Computed values

* MgGeTeO6 in #163, (0001) face: r2SCAN+rVV10 IP 6.98 eV
* SrAu2SnS4 in #23, (001) face: r2SCAN meta-GGA IP 6.27 eV
* CuGa5Se8 in #111, (001) face: r2SCAN meta-GGA IP 5.51 eV
* disilver sulfide in #63, (010) face: r2SCAN+rVV10 IP 6.14 eV
* RbBiZnTe3 in #63, (010) face: r2SCAN+rVV10 IP 3.55 eV
* La4Al2O9 in P21/c, (11-1) surface: r2SCAN meta-GGA IP 4.85 eV
* USb2O6 in #12, (001) face: r2SCAN+U+rVV10 IP 6.03 eV
* BaY2S4 in #62, (100) face: r2SCAN+rVV10 IP 4.77 eV
* Ni2Mn3O8 in C2/m, (100) surface: GGA-PBEsol IP 5.34 eV
* bismuth scandium oxide in #15, (111) face: r2SCAN meta-GGA IP 5.52 eV
* Al2MoO6 in #136, (110) face: r2SCAN meta-GGA IP 7.48 eV
* Sn3SbSe6 in #11, (10-2) face: r2SCAN+rVV10 IP 4.91 eV
* cubic perovskite caesium magnesium fluoride, (211) face: r2SCAN meta-GGA IP 7.57 eV
* AgCu2PSe4 in #121, (001) face: r2SCAN meta-GGA IP 5.04 eV
* BiAuO2 in #194, (11-20) face: r2SCAN meta-GGA IP 4.25 eV
* In4SnO8 in #12, (20-1) face: r2SCAN meta-GGA IP 7.53 eV